Computed values

When monoclinic Cu₄CoSi₂S₇ in C2 is calculated with HSE06 (remark: not the ground state), the total magnetic moment per atom is 0.21 μB/atom.
When Pd9NiAg2 in P4/mmm is calculated with PBEsol+SOC (remark: doubtful: the k-mesh, or the interpolation on it, may be too coarse), the total magnetic moment per atom is 0.13 μB/atom.
When tetragonal Ta₃Fe₂Au in P4/mmm (same cell size and shape as Zr₃Fe₂Au) is calculated with r²SCAN, the total magnetic moment per atom is 0.46 μB/atom.
We ran r²SCAN on Ca2MnCrF10 in P-1 (at 6 GPa) and found that its total magnetic moment per atom is 0.50 μB/atom.